H/Si(111) surface, H-covered everywhere but the reaction site, reaction Ga(CH3)3(g) → Ga(CH3)2* + CH3* (dissociative adsorption) at two neighbouring top atoms (bare Si and bare Si), 1.15 nm² supercell by r2SCAN+rVV10 -> product-state bond length of the newly formed Ga–Si bond 2.41 Å, product-state bond length of the newly formed C–Si bond 1.89 Å